With optB88-vdW, we obtain for HfSnS2Te2 in P3m1 (-1% biaxial strain in the (0001) plane) a density of states N(E) averaged over approximately EF ± 0.2 eV of 0.293 states/eV per atom.
With PBEsol, we obtain for Si3GeSn2 in I-4m2 (at a pressure of 1 GPa) a lattice constant a of 4.111 angstrom, a unit cell dimension c of 17.48 angstrom, a density ρ of 4.433 g/cm3, a mean nearest-neighbor separation of 2.500 angstrom, a smallest first-neighbour distance of germanium of 2.441 angstrom and a distance from germanium to the furthest atom in its first coordination sphere of 2.441 angstrom.
Calculations on CaH2O2 in P-3m1 (-1.5% biaxial strain in the (0001) plane) with rSCAN yield an electron effective mass m* of 0.49 m0.
With EAM (force field), we obtain for CoNi2Cu3 in Cm (remark: without LO-TO splitting) a highest-frequency Γ mode without LO–TO splitting of 261 cm-1.
Calculations on TaMnFe4 in P-6m2 with PBEsol yield a density ρ of 10.49 g/cm3, a mean nearest-neighbor separation of 2.448 angstrom, a lattice constant a of 4.682 angstrom, a unit cell dimension c of 7.656 angstrom and an average Ta-site bond length (16 nearest neighbors) of 2.779 angstrom.
Calculations on AgAu3S2 in C2/m with r2SCAN yield a computed VBM–CBM gap of 0.5 eV.
With PBE+D3(BJ), we obtain for Bi2Sr2CdCu2O8 in I4/mmm an atomic volume of 14 Å³/atom.
Calculations on Ta2Hf3Si in P6_3/mmc with LDA (remark: doubtful: it includes the strain energy of another functional's geometry) yield a ΔEf of 0.1 eV per atom.